DFT-r2SCAN run on CaNbO3 (space group Pnma) finished: photon-energy span of the optically clear window above the lowest-lying plasmon mode = 2.73 eV, energy width of the hyperbolic regime = 0.00 eV, CIELAB chroma C*ab = 58, L* = 39, a* = 53, CIELAB yellow-blue coordinate b* = 22
r2SCAN's bands fitted to HSE06's (with spin-orbit coupling) run on CuHgZnGaTe4 (space group I-4), temperature: 900, bands: hse06, carriers: holes, doping: 19 finished: band-gap energy of the bands employed, from HSE06 with spin-orbit coupling (SOC) = 0.74 eV
DFT-r2SCAN run on B2 Co1 Mn1 (space group No. 26) finished: average volume per atom = 8.0 Å^3/atom
r2SCAN, from the optical spectrum run on Li1 Se2 Zr1 (space group No. 164) finished: conduction-electron plasma energy = 4.01 eV